{"compound": "Sn₂Ge₂S₃Se₅", "system": "substitutional In on the Ge site (next to 2 S and 4 Se) in a sheet, 1 in 4", "method": "TASK", "remark": "doubtful", "work function Φ [eV]": 6.52}
{"compound": "cubic RuCu₃Al₈", "space_group": "Pm3̄m, no. 221", "system": "substitutional Fe on the Al site, 1 in 32", "method": "HSE12s", "average DOS within approximately ±0.4 eV of the Fermi level [states/eV per atom]": 0.323, "electron spin polarization in an energy window around E_F [%]": -2.32, "total magnetic moment per cell [μ_B]": 3.542, "maximum atom-resolved spin moment [μ_B]": 3.658}